With DFT (r2SCAN), we obtain for an O atom (bonded to 1 In and 2 Zn; 2.60 Å from the defect) at an O vacancy (charge +2; the missing O was bonded to 2 In and 2 Zn; nearest metals Zn at 1.9 Å, In at 2.2 Å, In at 2.3 Å, Zn at 2.5 Å and In at 3.6 Å) in amorphous 3:1:2 indium-gallium-zinc oxide (remark: such values missed their lab check; a learned potential made the glass) a ¹⁷O quadrupolar coupling constant C_Q of 2.75 MHz and a quadrupolar asymmetry parameter ηQ of 0.84.
Calculations on an O atom (bonded to 2 In and 2 Ga; 3.59 Å from the defect) at interstitial H (charge -1; as a hydroxyl; nearest metals Zn at 2.5 Å, Ga at 2.6 Å, In at 2.8 Å, In at 2.9 Å and In at 3.0 Å) in amorphous 2:3:1 indium-gallium-zinc oxide with LAK on r²SCAN geometries (remark: such values missed their lab check; a learned potential made the glass; metals trap two of the electrons, and in HSE06 such forms are almost never as stable as charge +1; includes a lasting rearrangement of the glass; the sign means little, as η is near 1) yield a ¹⁷O quadrupolar coupling constant C_Q of -2.97 MHz.
With LAK on r²SCAN geometries, we obtain for an O atom (bonded to 1 In and 3 Zn at 1.92 to 2.20 Å) (the higher in coupling of 2 such) in amorphous In-Zn oxide (In:Zn = 1:3) (defect-free, quenched sample 3) (remark: such values missed their lab check; a learned potential made the glass) a ¹⁷O quadrupolar coupling constant C_Q of 2.51 MHz.
With LAK on r²SCAN geometries, we obtain for an O atom (bonded to 1 In and 2 Ga; 3.65 Å from the defect) at interstitial H (charge -1; as a hydroxyl; nearest metals Zn at 2.3 Å, Zn at 2.5 Å, In at 2.5 Å, In at 2.8 Å and Ga at 3.0 Å) in amorphous 3:1:1 indium-gallium-zinc oxide (remark: such values missed their lab check; a learned potential made the glass; metals trap two of the electrons, and in HSE06 such forms are almost never as stable as charge +1; includes a lasting rearrangement of the glass) a ¹⁷O quadrupolar coupling constant C_Q of 3.74 MHz.
Calculations on an O atom (bonded to 1 In, 1 Ga and 1 Zn; to 1 In, 1 Ga and 2 Zn without the defect; 3.59 Å from the defect) at interstitial H (charge -1; as a hydroxyl; nearest metals Ga at 2.4 Å, Zn at 2.6 Å, Ga at 2.6 Å, In at 2.7 Å and In at 2.9 Å) in amorphous InGaZnO₄ quenched at 3 K/ps with LAK on r²SCAN geometries (remark: such values missed their lab check; a learned potential made the glass; metals trap two of the electrons, and in HSE06 such forms are almost never as stable as charge +1; includes a lasting rearrangement of the glass) yield a ¹⁷O quadrupolar coupling constant C_Q of 3.80 MHz.
With HSE06 on r²SCAN geometries, we obtain for an O atom (bonded to 3 Ga; 2.86 Å from the defect) at interstitial H (charge -1; as H on metal; nearest metals Ga at 1.6 Å, Ga at 2.4 Å, Ga at 2.6 Å, Ga at 2.9 Å and Ga at 2.9 Å) in non-crystalline Ga₂O₃ (remark: such values missed their lab check; a learned potential made the glass; the structure isn't a minimum in HSE06; usually not the lowest form at this charge) a ¹⁷O quadrupolar coupling constant C_Q of 3.34 MHz.
Calculations on an O atom (bonded to 3 Ga; 2.79 Å from the defect) at an O vacancy holding one H (charge +1; as H on metal; the missing O was bonded to 1 In and 2 Ga; nearest metals Ga at 1.8 Å, In at 2.0 Å, Ga at 2.7 Å, Ga at 3.0 Å and In at 3.2 Å) in a-InGaO (In:Ga = 1:1) with LAK on r²SCAN geometries (remark: such values missed their lab check; a learned potential made the glass) yield a ¹⁷O quadrupolar coupling constant C_Q of 5.69 MHz.
Calculations on an O atom (bonded to 1 In and 3 Ga; 2.86 Å from the defect) at an O vacancy holding one H (charge +1; as H on metal; the missing O was bonded to 1 In, 1 Ga and 1 Zn; nearest metals Ga at 1.8 Å, Zn at 1.9 Å, In at 2.2 Å, In at 3.5 Å and Ga at 3.5 Å) in amorphous 2:1:2 indium-gallium-zinc oxide with HSE06 on r²SCAN geometries (remark: such values missed their lab check; a learned potential made the glass) yield a ¹⁷O quadrupolar coupling constant C_Q of -1.59 MHz.
With DFT (r2SCAN), we obtain for an O atom (bonded to 2 In and 1 Ga; 2.77 Å from the defect) at interstitial H (charge -1; as H on metal; nearest metals In at 1.8 Å, In at 2.2 Å, Ga at 2.3 Å, In at 2.6 Å and Ga at 3.5 Å) in a-InGaO (In:Ga = 2:1) (remark: such values missed their lab check; a learned potential made the glass; usually not the lowest form at this charge; the sign means little, as η is near 1) a ¹⁷O quadrupolar coupling constant C_Q of -3.35 MHz and a quadrupolar asymmetry parameter ηQ of 0.93.
Calculations on an O atom (bonded to 1 In, 1 Ga and 1 Zn at 1.86 to 2.32 Å) in amorphous 1:3:2 indium-gallium-zinc oxide (pristine structure from quench run 2) with HSE06 on r²SCAN geometries (remark: such values missed their lab check; a learned potential made the glass) yield a ¹⁷O quadrupolar coupling constant C_Q of -2.64 MHz.
Calculations on an O atom (bonded to 3 In at 2.09 to 2.10 Å) in amorphous 10:1:1 indium-gallium-zinc oxide (pristine structure from quench run 2) with LAK on r²SCAN geometries (remark: such values missed their lab check; a learned potential made the glass) yield a ¹⁷O quadrupolar coupling constant C_Q of 3.75 MHz.
Calculations on an O atom (bonded to 2 In and 2 Zn at 1.98 to 2.40 Å) in amorphous In-Ga-Zn oxide (In:Ga:Zn = 4:2:3) (defect-free, quenched sample 4) with r²SCAN with semicore states (remark: such values missed their lab check; a learned potential made the glass) yield a ¹⁷O quadrupolar coupling constant C_Q of -2.17 MHz.
Calculations on an O atom (bonded to 2 In and 2 Ga at 1.86 to 2.51 Å) in amorphous 3:2:1 indium-gallium-zinc oxide (pristine structure from quench run 1) with DFT (r2SCAN) (remark: such values missed their lab check; a learned potential made the glass) yield a ¹⁷O quadrupolar coupling constant C_Q of 3.62 MHz and a quadrupolar asymmetry parameter ηQ of 0.47.
With HSE06 on r²SCAN geometries, we obtain for an O atom (bonded to 3 In and 1 Zn at 2.01 to 2.33 Å) in amorphous 4:1:1 indium-gallium-zinc oxide (pristine structure from quench run 3) (remark: such values missed their lab check; a learned potential made the glass) a ¹⁷O quadrupolar coupling constant C_Q of 2.12 MHz.
With HSE06 on r²SCAN geometries, we obtain for an O atom (bonded to 4 Zn at 1.90 to 2.08 Å) in a-GaZnO (Ga:Zn = 1:1) (pristine structure from quench run 1) (remark: such values missed their lab check; a learned potential made the glass) a ¹⁷O quadrupolar coupling constant C_Q of 1.72 MHz.
Calculations on an O atom (bonded to 4 Ga; 3.94 Å from the defect) at an O vacancy holding one H (charge -1; as H on metal; the missing O was bonded to 3 Ga; nearest metals Ga at 1.5 Å, Ga at 1.6 Å, Ga at 2.1 Å, Ga at 2.7 Å and Ga at 3.4 Å) in amorphous In-Ga-Zn oxide (In:Ga:Zn = 1:4:1) with DFT (r2SCAN) (remark: such values missed their lab check; a learned potential made the glass; metals trap two of the electrons, and in HSE06 such forms are almost never as stable as charge +1) yield a ¹⁷O quadrupolar coupling constant C_Q of 4.37 MHz and a quadrupolar asymmetry parameter ηQ of 0.59.
With HSE06 on r²SCAN geometries, we obtain for an O atom (bonded to 2 In and 1 Ga; 3.09 Å from the defect) at an O vacancy holding one H (charge -1; as H on metal; the missing O was bonded to 3 In and 1 Ga; nearest metals Ga at 1.6 Å, In at 2.3 Å, In at 2.6 Å, In at 3.0 Å and In at 3.6 Å) in a-InGaO (In:Ga = 3:1) (remark: such values missed their lab check; a learned potential made the glass; it may ionize in a larger cell; metals trap two of the electrons, and in HSE06 such forms are almost never as stable as charge +1) a ¹⁷O quadrupolar coupling constant C_Q of 5.27 MHz.
Calculations on an O atom (bonded to 4 In; 3.63 Å from the defect) at interstitial H (charge -1; as H on metal; nearest metals In at 2.0 Å, In at 2.0 Å, In at 2.7 Å, In at 3.1 Å and In at 3.2 Å) in a-InZnO (In:Zn = 5:1) with LAK on r²SCAN geometries (remark: such values missed their lab check; a learned potential made the glass; usually not the lowest form at this charge; includes a lasting rearrangement of the glass) yield a ¹⁷O quadrupolar coupling constant C_Q of -1.29 MHz.
Calculations on an O atom (bonded to 1 In, 1 Ga and 1 Zn at 1.83 to 2.22 Å) in amorphous 1:1:4 indium-gallium-zinc oxide (pristine structure from quench run 4) with HSE06 on r²SCAN geometries (remark: such values missed their lab check; a learned potential made the glass) yield a ¹⁷O quadrupolar coupling constant C_Q of 5.08 MHz.
Calculations on an O atom (bonded to 2 In and 2 Zn; 2.91 Å from the defect) at interstitial H (charge -1; as a hydroxyl; nearest metals Zn at 2.3 Å, Zn at 2.3 Å, Ga at 2.5 Å, Ga at 2.8 Å and In at 3.0 Å) in amorphous In-Ga-Zn oxide (In:Ga:Zn = 1:1:2) with LAK on r²SCAN geometries (remark: such values missed their lab check; a learned potential made the glass; metals trap two of the electrons, and in HSE06 such forms are almost never as stable as charge +1) yield a ¹⁷O quadrupolar coupling constant C_Q of -0.94 MHz.
With HSE06 on r²SCAN geometries, we obtain for an O atom (bonded to 1 Ga and 2 Zn; 2.78 Å from the defect) at interstitial H (charge +1; as a hydroxyl; nearest metals Zn at 2.4 Å, In at 2.6 Å, In at 2.7 Å, Zn at 2.8 Å and Ga at 2.9 Å) in amorphous In-Ga-Zn oxide (In:Ga:Zn = 2:2:1) (remark: such values missed their lab check; a learned potential made the glass; the sign means little, as η is near 1) a ¹⁷O quadrupolar coupling constant C_Q of 4.49 MHz.
With HSE06 on r²SCAN geometries, we obtain for an O atom (bonded to 3 In; 3.49 Å from the defect) at interstitial H (charge +1; as a hydroxyl; nearest metals Ga at 2.3 Å, Zn at 2.5 Å, In at 2.7 Å, Ga at 2.7 Å and Zn at 2.8 Å) in amorphous 2:1:1 indium-gallium-zinc oxide (remark: such values missed their lab check; a learned potential made the glass) a ¹⁷O quadrupolar coupling constant C_Q of 4.89 MHz.
With r²SCAN with semicore states, we obtain for an O atom (bonded to 1 Ga and 2 Zn at 1.83 to 1.93 Å) in amorphous In-Ga-Zn oxide (In:Ga:Zn = 5:1:3) (defect-free, quenched sample 3) (remark: such values missed their lab check; a learned potential made the glass) a ¹⁷O quadrupolar coupling constant C_Q of 4.34 MHz.
With HSE06 on r²SCAN geometries, we obtain for an O atom (bonded to 1 In and 3 Zn; to 2 In and 2 Zn without the defect; 3.82 Å from the defect) at interstitial H (charge -1; as a hydroxyl; nearest metals Zn at 2.5 Å, Zn at 2.6 Å, Zn at 2.7 Å, In at 2.8 Å and Zn at 3.0 Å) in a-InZnO (In:Zn = 1:1) (remark: such values missed their lab check; a learned potential made the glass; it may ionize in a larger cell; metals trap two of the electrons, and in HSE06 such forms are almost never as stable as charge +1; includes a lasting rearrangement of the glass) a ¹⁷O quadrupolar coupling constant C_Q of -3.13 MHz.